First-principles data

At the HSE06 level, Hf2TiMo9 [Immm] shows a ΔH_f of -0.04 eV per atom.

According to MACE-MPA-0 (machine-learned potential), ordered Fe₂CoSi₀.₂₅Ge₀.₇₅ [P4̄3m, #215] has a ΔH_f of -0.18 eV per atom.

According to HSE06, BaZn₃Ga [I4mm, #107] (remark: doubtful: it includes the strain energy of another functional's geometry) has a ΔH_f of -0.26 eV per atom.

At the r²SCAN+SOC level, La₄Au₂Ag₃ [P3̄m1, #164] (remark: doubtful: it includes the strain energy of another functional's geometry) shows a ΔH_f of -0.51 eV per atom.

According to MACE-MPA-0 (machine-learned potential), Co2PtAl3 [P4/mmm] (remark: doubtful: it relaxed to a cell whose proportions differ from the given one's by over 8%) has a ΔH_f of -0.71 eV per atom.

At the HSE06 level, CaTl₃ [Pm3̄m, #221] (remark: doubtful: it includes the strain energy of another functional's geometry) shows a ΔH_f of -0.25 eV per atom.

At the PBEsol level, Cs₂PtH₄ [P4₂/mnm, #136] shows a ΔH_f of -0.43 eV per atom.

According to HSE06, MnFe2Ni3 [P4/mmm] (remark: doubtful: it includes the strain energy of another functional's geometry) has a ΔH_f of -0.04 eV per atom.

At the OFR2 level, RhAl8 [I4/mmm] (remark: doubtful: it includes the strain energy of another functional's geometry) shows a ΔH_f of -0.22 eV per atom.

According to SOGGA, ordered Y₂Au₃Si₀.₅Ge₀.₅ [Fmm2, #42] (remark: doubtful: it includes the strain energy of another functional's geometry) has a ΔH_f of -0.82 eV per atom.

According to r²SCAN, Ag₃AuSb₄Te₄ [Cm, #8] has a ΔH_f of -0.03 eV per atom.

As measured, Al2S3 (P61) has a formation enthalpy of -172.9 kcal/mol (298 K, combustion microbomb calorimetry). At the HSE06+D3(BJ) level, Al₂S₃ [Cmc2₁, #36] shows a ΔH_f of -1.33 eV per atom.